Calculated properties

Compound	Space group	Case	Theory	Remark	Result
AgO	I4₁/a, tetragonal	conduction-band electrons	r2SCAN+SOC	The undoped crystal's own electrons and holes change the coefficient by 10 μV/K or more up to 10¹⁹ per cm³ at 300 K, up to 10²⁰ at 600 K and up to 10²¹ at 900 K, and the second set's often at heavier doping and lower temperature too. Those values hang on the gap, and on giving electrons and holes the same relaxation time. r2SCAN usually makes a gap too narrow. HSE06 gives these bands a gap of 0.89 eV	Seebeck coefficient at 900 K (doping 1e+18 per cm³) -16 μV/K; Seebeck coefficient at 900 K (doping 1e+19 per cm³) -21 μV/K; Seebeck coefficient at 900 K (doping 1e+20 per cm³) -75 μV/K; Seebeck coefficient at 900 K (doping 1e+21 per cm³) -139 μV/K
Ba₂Mg(BO₃)₂	R3̄m, rhombohedral	hole transport	HSE06+SOC	-	Seebeck coefficient at 900 K (doping 1e+18 per cm³) 733 μV/K; Seebeck coefficient at 900 K (doping 1e+19 per cm³) 535 μV/K; Seebeck coefficient at 900 K (doping 1e+20 per cm³) 340 μV/K; Seebeck coefficient at 900 K (doping 1e+21 per cm³) 165 μV/K
DyNiBi	F-43m	holes	r2SCAN+SOC	The undoped crystal's own electrons and holes change the coefficient by 10 μV/K or more up to 10¹⁸ per cm³ at 300 K, up to 10¹⁹ at 600 K and up to 10²⁰ at 900 K, and the second set's often at heavier doping and lower temperature too. Those values, of which some even have their sign reversed, hang on the gap, and on giving electrons and holes the same relaxation time. In the DFT code and without spin-orbit coupling, HSE06 gives these bands a gap of 0.31 eV	Seebeck coefficient at 900 K (doping 1e+18 per cm³) -13 μV/K; Seebeck coefficient at 900 K (doping 1e+19 per cm³) 20 μV/K; Seebeck coefficient at 900 K (doping 1e+20 per cm³) 163 μV/K; Seebeck coefficient at 900 K (doping 1e+21 per cm³) 83 μV/K
MoO₃-II	-	hole transport	HSE06+SOC	-	Seebeck coefficient at 900 K (doping 1e+18 per cm³) 779 μV/K; Seebeck coefficient at 900 K (doping 1e+19 per cm³) 580 μV/K; Seebeck coefficient at 900 K (doping 1e+20 per cm³) 382 μV/K; Seebeck coefficient at 900 K (doping 1e+21 per cm³) 188 μV/K
GaS	R-3m	electrons	r2SCAN+SOC	-	Seebeck coefficient at 900 K (doping 1e+18 per cm³) -708 μV/K; Seebeck coefficient at 900 K (doping 1e+19 per cm³) -510 μV/K; Seebeck coefficient at 900 K (doping 1e+20 per cm³) -315 μV/K; Seebeck coefficient at 900 K (doping 1e+21 per cm³) -136 μV/K
AlV₃O₉	C2/c, monoclinic	hole transport	r2SCAN+SOC	The holes are so heavy that they may hop rather than move in bands, which the calculation assumes	Seebeck coefficient at 900 K (doping 1e+18 per cm³) 816 μV/K; Seebeck coefficient at 900 K (doping 1e+19 per cm³) 618 μV/K; Seebeck coefficient at 900 K (doping 1e+20 per cm³) 420 μV/K; Seebeck coefficient at 900 K (doping 1e+21 per cm³) 220 μV/K
WSe2	P-6m2	holes	HSE06+SOC	-	Seebeck coefficient at 900 K (doping 1e+18 per cm³) 654 μV/K; Seebeck coefficient at 900 K (doping 1e+19 per cm³) 457 μV/K; Seebeck coefficient at 900 K (doping 1e+20 per cm³) 261 μV/K; Seebeck coefficient at 900 K (doping 1e+21 per cm³) 92 μV/K
Ag₂Sc₂TiS₆	P3̄1m, trigonal	conduction-band electrons	HSE06+SOC	-	Seebeck coefficient at 900 K (doping 1e+18 per cm³) -699 μV/K; Seebeck coefficient at 900 K (doping 1e+19 per cm³) -528 μV/K; Seebeck coefficient at 900 K (doping 1e+20 per cm³) -332 μV/K; Seebeck coefficient at 900 K (doping 1e+21 per cm³) -150 μV/K
BaAl₂(P₂O₇)₂	P1̄, triclinic	conduction-band electrons	HSE06+SOC	-	Seebeck coefficient at 900 K (doping 1e+18 per cm³) -577 μV/K; Seebeck coefficient at 900 K (doping 1e+19 per cm³) -380 μV/K; Seebeck coefficient at 900 K (doping 1e+20 per cm³) -191 μV/K; Seebeck coefficient at 900 K (doping 1e+21 per cm³) -45 μV/K
KZnPO₄	Pna2₁, orthorhombic	hole transport	r2SCAN+SOC	The holes are so heavy that they may hop rather than move in bands, which the calculation assumes	Seebeck coefficient at 900 K (doping 1e+18 per cm³) 885 μV/K; Seebeck coefficient at 900 K (doping 1e+19 per cm³) 687 μV/K; Seebeck coefficient at 900 K (doping 1e+20 per cm³) 489 μV/K; Seebeck coefficient at 900 K (doping 1e+21 per cm³) 290 μV/K
CaIn₂	P6₃/mmc, hexagonal	conduction-band electrons	HSE06+SOC	-	Seebeck coefficient at 900 K (doping 1e+18 per cm³) -33 μV/K; Seebeck coefficient at 900 K (doping 1e+19 per cm³) -34 μV/K; Seebeck coefficient at 900 K (doping 1e+20 per cm³) -37 μV/K; Seebeck coefficient at 900 K (doping 1e+21 per cm³) -49 μV/K
Cu(NH₃)₂Br	C2/c, monoclinic	conduction-band electrons	r2SCAN+SOC	-	Seebeck coefficient at 900 K (doping 1e+18 per cm³) -550 μV/K; Seebeck coefficient at 900 K (doping 1e+19 per cm³) -353 μV/K; Seebeck coefficient at 900 K (doping 1e+20 per cm³) -169 μV/K
Mg2Ga2Se5	P-3m1	electrons	HSE06+SOC	-	Seebeck coefficient at 900 K (doping 1e+18 per cm³) -411 μV/K; Seebeck coefficient at 900 K (doping 1e+19 per cm³) -222 μV/K; Seebeck coefficient at 900 K (doping 1e+20 per cm³) -82 μV/K
RbLi(BH4)2	Cmc21	electrons	r2SCAN+SOC	-	Seebeck coefficient at 900 K (doping 1e+18 per cm³) -585 μV/K; Seebeck coefficient at 900 K (doping 1e+19 per cm³) -388 μV/K; Seebeck coefficient at 900 K (doping 1e+20 per cm³) -198 μV/K; Seebeck coefficient at 900 K (doping 1e+21 per cm³) -58 μV/K
triclinic Sn₂P₂O₇	-	conduction-band electrons	r2SCAN+SOC	-	Seebeck coefficient at 900 K (doping 1e+18 per cm³) -612 μV/K; Seebeck coefficient at 900 K (doping 1e+19 per cm³) -414 μV/K; Seebeck coefficient at 900 K (doping 1e+20 per cm³) -219 μV/K; Seebeck coefficient at 900 K (doping 1e+21 per cm³) -49 μV/K
TbAuSn	P6₃mc, hexagonal	hole transport	hybrid DFT (HSE06)	-	Seebeck coefficient at 900 K (doping 1e+18 per cm³) -19 μV/K; Seebeck coefficient at 900 K (doping 1e+19 per cm³) -19 μV/K; Seebeck coefficient at 900 K (doping 1e+20 per cm³) -12 μV/K; Seebeck coefficient at 900 K (doping 1e+21 per cm³) 22 μV/K
BiSbTe₃	P2₁/m, monoclinic	hole transport	HSE06+SOC	-	Seebeck coefficient at 900 K (doping 1e+18 per cm³) -33 μV/K; Seebeck coefficient at 900 K (doping 1e+19 per cm³) 12 μV/K; Seebeck coefficient at 900 K (doping 1e+20 per cm³) 236 μV/K; Seebeck coefficient at 900 K (doping 1e+21 per cm³) 124 μV/K
TmNbO4	C2/c	electrons	r2SCAN+SOC	-	Seebeck coefficient at 900 K (doping 1e+18 per cm³) -823 μV/K; Seebeck coefficient at 900 K (doping 1e+19 per cm³) -624 μV/K; Seebeck coefficient at 900 K (doping 1e+20 per cm³) -427 μV/K; Seebeck coefficient at 900 K (doping 1e+21 per cm³) -232 μV/K
scheelite-type BaWO₄	I4₁/a, tetragonal	conduction-band electrons	r2SCAN+SOC	-	Seebeck coefficient at 900 K (doping 1e+18 per cm³) -831 μV/K; Seebeck coefficient at 900 K (doping 1e+19 per cm³) -632 μV/K; Seebeck coefficient at 900 K (doping 1e+20 per cm³) -434 μV/K; Seebeck coefficient at 900 K (doping 1e+21 per cm³) -236 μV/K
hexagonal-diamond Ge	P63/mmc	electrons	HSE06+SOC	-	Seebeck coefficient at 900 K (doping 1e+18 per cm³) -234 μV/K; Seebeck coefficient at 900 K (doping 1e+19 per cm³) -306 μV/K; Seebeck coefficient at 900 K (doping 1e+20 per cm³) -214 μV/K; Seebeck coefficient at 900 K (doping 1e+21 per cm³) -113 μV/K
beta-SnS	-	hole transport	HSE06+SOC	-	Seebeck coefficient at 900 K (doping 1e+18 per cm³) 272 μV/K; Seebeck coefficient at 900 K (doping 1e+19 per cm³) 325 μV/K; Seebeck coefficient at 900 K (doping 1e+20 per cm³) 167 μV/K
dolomite-type CaSn(BO₃)₂	-	hole transport	r2SCAN+SOC	-	Seebeck coefficient at 900 K (doping 1e+18 per cm³) 870 μV/K; Seebeck coefficient at 900 K (doping 1e+19 per cm³) 671 μV/K; Seebeck coefficient at 900 K (doping 1e+20 per cm³) 473 μV/K; Seebeck coefficient at 900 K (doping 1e+21 per cm³) 275 μV/K
Ba2PCl	R-3m	holes	r2SCAN+SOC	The undoped crystal's own electrons and holes change the coefficient by 10 μV/K or more up to 10¹⁸ per cm³ at 900 K, and the second set's often at heavier doping and lower temperature too. Those values hang on the gap, and on giving electrons and holes the same relaxation time. r2SCAN usually makes a gap too narrow. HSE06 gives these bands a gap of 1.81 eV	Seebeck coefficient at 900 K (doping 1e+18 per cm³) 406 μV/K; Seebeck coefficient at 900 K (doping 1e+19 per cm³) 667 μV/K; Seebeck coefficient at 900 K (doping 1e+20 per cm³) 475 μV/K; Seebeck coefficient at 900 K (doping 1e+21 per cm³) 279 μV/K
SrSn₄Te₅	Immm, orthorhombic	hole transport	HSE06+SOC	-	Seebeck coefficient at 900 K (doping 1e+18 per cm³) 161 μV/K; Seebeck coefficient at 900 K (doping 1e+19 per cm³) 346 μV/K; Seebeck coefficient at 900 K (doping 1e+20 per cm³) 213 μV/K; Seebeck coefficient at 900 K (doping 1e+21 per cm³) 86 μV/K
orthorhombic Bi₂WO₆	Pca2₁, orthorhombic	conduction-band electrons	r2SCAN+SOC	-	Seebeck coefficient at 900 K (doping 1e+18 per cm³) -670 μV/K; Seebeck coefficient at 900 K (doping 1e+19 per cm³) -472 μV/K; Seebeck coefficient at 900 K (doping 1e+20 per cm³) -276 μV/K; Seebeck coefficient at 900 K (doping 1e+21 per cm³) -95 μV/K
AlPSe2S2	P222	electrons	HSE06+SOC	-	Seebeck coefficient at 900 K (doping 1e+18 per cm³) -700 μV/K; Seebeck coefficient at 900 K (doping 1e+19 per cm³) -502 μV/K; Seebeck coefficient at 900 K (doping 1e+20 per cm³) -306 μV/K; Seebeck coefficient at 900 K (doping 1e+21 per cm³) -119 μV/K
BaP2O6	P212121	holes	HSE06+SOC	The holes are so heavy that they may hop rather than move in bands, which the calculation assumes	Seebeck coefficient at 900 K (doping 1e+18 per cm³) 812 μV/K; Seebeck coefficient at 900 K (doping 1e+19 per cm³) 614 μV/K; Seebeck coefficient at 900 K (doping 1e+20 per cm³) 415 μV/K; Seebeck coefficient at 900 K (doping 1e+21 per cm³) 214 μV/K
Y₂Cu₂O₂SeS	P4mm, tetragonal	conduction-band electrons	HSE06+SOC	-	Seebeck coefficient at 900 K (doping 1e+18 per cm³) -520 μV/K; Seebeck coefficient at 900 K (doping 1e+19 per cm³) -325 μV/K; Seebeck coefficient at 900 K (doping 1e+20 per cm³) -156 μV/K; Seebeck coefficient at 900 K (doping 1e+21 per cm³) -95 μV/K
K₂TiF₆	P6₃mc, hexagonal	hole transport	r2SCAN+SOC	The holes are so heavy that they may hop rather than move in bands, which the calculation assumes	Seebeck coefficient at 900 K (doping 1e+18 per cm³) 928 μV/K; Seebeck coefficient at 900 K (doping 1e+19 per cm³) 730 μV/K; Seebeck coefficient at 900 K (doping 1e+20 per cm³) 532 μV/K; Seebeck coefficient at 900 K (doping 1e+21 per cm³) 334 μV/K
Ba₃Bi₂MgO₉	P3̄m1, trigonal	hole transport	r2SCAN+SOC	The undoped crystal's own electrons and holes change the coefficient by 10 μV/K or more up to 10²¹ per cm³ at 300 K, up to 10²¹ at 600 K and up to 10²¹ at 900 K, and the second set's often at heavier doping and lower temperature too. Those values, of which some even have their sign reversed, hang on the overlap, and on giving electrons and holes the same relaxation time. r2SCAN can close a real gap. HSE06 gives these bands a gap of 0.74 eV	Seebeck coefficient at 900 K (doping 1e+18 per cm³) -49 μV/K; Seebeck coefficient at 900 K (doping 1e+19 per cm³) -47 μV/K; Seebeck coefficient at 900 K (doping 1e+20 per cm³) -18 μV/K; Seebeck coefficient at 900 K (doping 1e+21 per cm³) 151 μV/K
Nb₂PdS₆	C2/m, monoclinic	hole transport	HSE06+SOC	-	Seebeck coefficient at 900 K (doping 1e+18 per cm³) 2 μV/K; Seebeck coefficient at 900 K (doping 1e+19 per cm³) 6 μV/K; Seebeck coefficient at 900 K (doping 1e+20 per cm³) 44 μV/K; Seebeck coefficient at 900 K (doping 1e+21 per cm³) 36 μV/K
K₂Se₃	Cmc2₁, orthorhombic	hole transport	HSE06+SOC	-	Seebeck coefficient at 900 K (doping 1e+18 per cm³) 752 μV/K; Seebeck coefficient at 900 K (doping 1e+19 per cm³) 564 μV/K; Seebeck coefficient at 900 K (doping 1e+20 per cm³) 366 μV/K; Seebeck coefficient at 900 K (doping 1e+21 per cm³) 172 μV/K